ωB97M-V/C-PCM//B3LYP-D4 with no outer waters and a literature proton hydration energy predicts that the aqueous deprotonation with ligand loss [CuF(H₂O)₅]⁺ → [CuF(OH)(H₂O)₃] + H₂O + H⁺ (remark: the same calculation in ωB97M-V/SMD missed its lab check) has a negative base-10 logarithm of the acid dissociation constant at 25 °C of 5.6.

RPBE//rev-vdW-DF2 predicts that the decomposition of surface-bound CH₂CHCCH to surface-bound CHCHCCH and hydrogen adatom on Mo(110) has a forward activation barrier from the adsorbed reactant of 0.55 eV and a TS energy vs. gas-phase reactant of -3.06 eV.

RPBE on rescaled r²SCAN geometries predicts that a free-standing (100) slab, 3.1 nm thick, of gold (No. 225) (15-atomic-layer-thick film) has a density of states at the Fermi level of 0.302 states/(eV atom).

r²SCAN with HSE06 band edges gives a Mn substitutional on Al (MnAl) in B3 aluminum arsenide (remark: less sure for a partly filled d or f shell; this method missed its lab check) a charge-state transition level (-1/0) referenced to the VBM of 0.71 eV and a charge-state transition level (-1/0) under the CBM of 1.38 eV.

r²SCAN on HSE06 geometries gives Si on C's site next to interstitial H in 4H-SiC (P63mc) (4H polytype, charge 0, spin 1/2, on the hexagonal site of C, about Cs symmetry, nucleus: Si with 1 H at 1.66 Å and 4 Si at 2.15 to 2.19 Å, part of the defect, 1.66 Å from the atom with the most spin) (remark: this charge is never the stable one; the isotropic part lacks core polarization) a ²⁹Si isotropic hyperfine coupling constant of -40.4 MHz and an axial component b of the ²⁹Si hyperfine tensor (A∥ = a + 2b) of -10.5 MHz.

LAK on r²SCAN geometries predicts that a Ga atom (bonded to 4 O at 1.83 to 1.88 Å) in amorphous multicomponent oxide with In, Ga and Zn cations in a mole ratio of 4:1:1 (pristine, quenched model 2) (remark: such values missed their lab check; a learned potential made the glass) has a ⁷¹Ga quadrupolar coupling constant C_Q of 11.3 MHz.

r²SCAN+rVV10 gives a freestanding 6-cation-layer (100) slab cleaved from bulk C2/m β-Ga₂O₃ (2×1 slab with H₂O adsorbed on both sides, 1 per 35 Å² on each, indexed to a 12.2 × 3.0 × 5.8 Å cell) (remark: not checked against measurements; sensitive to the arrangement of H; the k-mesh can miss a band edge) an electron affinity from the bulk CBM, averaged over both surfaces of 3.60 eV.

DFT-r2SCAN gives P42/nmc-phase HfO₂ whose cation sites are 6.25% La and whose anion sites are 3.12% F (zero stress, one Hf₃₀La₂O₆₂F₂ special quasirandom structure (SQS)) (remark: not checked against measurements; the tetragonal cell has distorted in this method) a shortest pseudocubic lattice parameter of 5.118 angstrom, an intermediate pseudocubic lattice parameter of 5.121 angstrom and a longest cell edge in the pseudocubic setting of 5.286 angstrom.